{"formula": "initially bare CoSi2(111), ending in a Si-Co-Si trilayer, after adsorbing 24.6 F per nm²", "case": "periodic surface cell, 1.10 nm² in area", "xc": "r²SCAN+rVV10", "remark": "a rebuilt layer, which a real surface needn't reach; from a provisional projection", "avg. ICOHP(Si–Co) before modification (intact back bonds, lifted surface Si bound to 3 added F) [eV]": -2.43, "post-modification average ICOHP of the intact back-bonds to Co from a raised surface Si coordinated to 3 added F [eV]": -3.17}